r²SCAN run on Cu₂BS₃ (No. 9), at 600 K finished: cubic forces at classical thermal displacements percent of harmonic = 26, four phonon percent of heat carrying phonons scattering = 16, tunnelling percent of conductivity = 6
r²SCAN run on tetragonal diarsenic pentoxide, at 600 K finished: cubic forces at classical thermal displacements percent of harmonic = 18, four phonon percent of heat carrying phonons scattering = 20, tunnelling percent of conductivity = 26
r2SCAN+rVV10 run on CsHoCoSe3 (Cmcm), at 600 K finished: cubic forces at classical thermal displacements percent of harmonic = 30, four phonon percent of heat carrying phonons scattering = 22, tunnelling percent of conductivity = 12
r2SCAN+rVV10 run on AgAuAl2Te4 (I-4), at 300 K finished: cubic forces at classical thermal displacements percent of harmonic = 22, four phonon percent of heat carrying phonons scattering = 32, tunnelling percent of conductivity = 25
r2SCAN+U run on RbV(HPO₃)₂ (No. 36), at 300 K finished: cubic forces at classical thermal displacements percent of harmonic = 15, four phonon percent of heat carrying phonons scattering = 19, tunnelling percent of conductivity = 18
r²SCAN run on Ca2AlSbO6 (P21/c), at 300 K finished: cubic forces at classical thermal displacements percent of harmonic = 13, four phonon percent of heat carrying phonons scattering = 7, tunnelling percent of conductivity = 7
r2SCAN+rVV10 run on Mg4Te3S (Pmn21), at 300 K finished: cubic forces at classical thermal displacements percent of harmonic = 22, four phonon percent of heat carrying phonons scattering = 16, tunnelling percent of conductivity = 1
r²SCAN run on BaY₂GeN₄ (No. 63), at 600 K finished: cubic forces at classical thermal displacements percent of harmonic = 21, four phonon percent of heat carrying phonons scattering = 12, tunnelling percent of conductivity = 11
r2SCAN+U run on MgNiSnO₄ (No. 74), at 300 K finished: cubic forces at classical thermal displacements percent of harmonic = 15, four phonon percent of heat carrying phonons scattering = 3, tunnelling percent of conductivity = 1
r²SCAN run on 211 MAX phase vanadium aluminum carbide, at 600 K finished: cubic forces at classical thermal displacements percent of harmonic = 17, four phonon percent of heat carrying phonons scattering = 24, tunnelling percent of conductivity = 1
r2SCAN+rVV10 run on KCeSe₄ (No. 125), at 300 K finished: cubic forces at classical thermal displacements percent of harmonic = 22, four phonon percent of heat carrying phonons scattering = 8, tunnelling percent of conductivity = 8
r²SCAN run on orthorhombic MnCoSi (No. 62), at 300 K finished: cubic forces at classical thermal displacements percent of harmonic = 15, four phonon percent of heat carrying phonons scattering = 4, tunnelling percent of conductivity = 1
r²SCAN run on CaAu₂(SO₄)₄ (No. 12), at 600 K finished: cubic forces at classical thermal displacements percent of harmonic = 18, four phonon percent of heat carrying phonons scattering = 25, tunnelling percent of conductivity = 27
r2SCAN+U run on CaCrO(AsO₄) (No. 15), at 300 K finished: cubic forces at classical thermal displacements percent of harmonic = 15, four phonon percent of heat carrying phonons scattering = 10, tunnelling percent of conductivity = 10
r²SCAN run on MgTiIrGa (No. 216), at 600 K finished: cubic forces at classical thermal displacements percent of harmonic = 22, four phonon percent of heat carrying phonons scattering = 25, tunnelling percent of conductivity = 16
r²SCAN run on Hf₂ZrNi₄Bi₄ (No. 121), at 300 K finished: cubic forces at classical thermal displacements percent of harmonic = 14, four phonon percent of heat carrying phonons scattering = 3, tunnelling percent of conductivity = 1
r²SCAN run on Li2ZrF6 (P-31m), at 300 K finished: cubic forces at classical thermal displacements percent of harmonic = 21, four phonon percent of heat carrying phonons scattering = 11, tunnelling percent of conductivity = 12
r²SCAN run on Ca₄Al₂Si₂O₁₁ (No. 5), at 600 K finished: cubic forces at classical thermal displacements percent of harmonic = 19, four phonon percent of heat carrying phonons scattering = 22, tunnelling percent of conductivity = 51
r2SCAN+U run on ZnNiCoF₆ (No. 163), at 300 K finished: cubic forces at classical thermal displacements percent of harmonic = 21, four phonon percent of heat carrying phonons scattering = 6, tunnelling percent of conductivity = 8
r2SCAN+U run on MnHfO₃ (No. 148), at 300 K finished: cubic forces at classical thermal displacements percent of harmonic = 15, four phonon percent of heat carrying phonons scattering = 8, tunnelling percent of conductivity = 5
r²SCAN run on strontium disulfide (SrS₂) (No. 140), at 600 K finished: cubic forces at classical thermal displacements percent of harmonic = 27, four phonon percent of heat carrying phonons scattering = 13, tunnelling percent of conductivity = 8
r²SCAN run on La₃BeAlS₇ (No. 173), at 600 K finished: cubic forces at classical thermal displacements percent of harmonic = 26, four phonon percent of heat carrying phonons scattering = 9, tunnelling percent of conductivity = 26
r²SCAN run on Nd₃CuSiS₇ (No. 173), at 600 K finished: cubic forces at classical thermal displacements percent of harmonic = 24, four phonon percent of heat carrying phonons scattering = 9, tunnelling percent of conductivity = 16
r²SCAN run on CuMn2GeS4 (I-42m), at 300 K finished: cubic forces at classical thermal displacements percent of harmonic = 25, four phonon percent of heat carrying phonons scattering = 12, tunnelling percent of conductivity = 9
r2SCAN+U run on delafossite CuCoO₂ (No. 166), at 600 K finished: cubic forces at classical thermal displacements percent of harmonic = 20, four phonon percent of heat carrying phonons scattering = 17, tunnelling percent of conductivity = 0.00
r2SCAN+rVV10 run on Ba₂SiTe₂Se₂ (No. 11), at 300 K finished: cubic forces at classical thermal displacements percent of harmonic = 19, four phonon percent of heat carrying phonons scattering = 10, tunnelling percent of conductivity = 9
r²SCAN run on SrMgSn(PO₄)₂ (No. 2), at 300 K finished: cubic forces at classical thermal displacements percent of harmonic = 14, four phonon percent of heat carrying phonons scattering = 19, tunnelling percent of conductivity = 29
r2SCAN+U run on MgNiGe2O6 (C2/c), at 300 K finished: cubic forces at classical thermal displacements percent of harmonic = 15, four phonon percent of heat carrying phonons scattering = 6, tunnelling percent of conductivity = 6
r²SCAN run on lanthanum rhodate (LaRhO₃) (No. 62), at 600 K finished: cubic forces at classical thermal displacements percent of harmonic = 24, four phonon percent of heat carrying phonons scattering = 13, tunnelling percent of conductivity = 16
r2SCAN+rVV10 run on AgGaTe2 (P-4m2), at 300 K finished: cubic forces at classical thermal displacements percent of harmonic = 22, four phonon percent of heat carrying phonons scattering = 27, tunnelling percent of conductivity = 3
r²SCAN run on Na4Al3Ge3O12Cl (P-43n), at 600 K finished: cubic forces at classical thermal displacements percent of harmonic = 23, four phonon percent of heat carrying phonons scattering = 21, tunnelling percent of conductivity = 23
r2SCAN+U run on Ni₂FeSbO₆ (No. 146), at 600 K finished: cubic forces at classical thermal displacements percent of harmonic = 21, four phonon percent of heat carrying phonons scattering = 6, tunnelling percent of conductivity = 7